rev-vdW-DF2 predicts that the band of the symmetric Si-N stretch of N bonded to two C and Si (mixed with the symmetric N-C stretch of CH3 bonded to N; one mode per cell) at the reacting site after the step O-SiMe3* + SiH(NMe2)3 → O-SiH(NMe2)2* + SiMe3(NMe2) (earlier: SiMe3(NMe2) binds at O-H and loses NMe2 as HNMe2) on (101) surface of α-cristobalite SiO2 with 4.9 Q³ silanols/nm² (cell area 1.6 nm²) (remark: such values missed their lab check in r2SCAN+rVV10; the product may have lower forms) has a wave number (harmonic) of 597 cm⁻¹.

r²SCAN+rVV10 predicts that a gain peak (mostly the antisymmetric deformation of CH3 bonded to Si) in the infrared difference spectrum (after less before, reacting groups only, field normal to the surface, 20 cm-1 line width) of the step SiMe3(NMe2) → SiMe3* + NMe2* on Ru(0001) with hcp-site O at one-quarter-monolayer coverage in a (2×2) arrangement (cell area 1.0 nm²) (remark: such values missed their lab check in r2SCAN+rVV10; the product may have lower forms) has a wave number (harmonic) of 1443 cm⁻¹.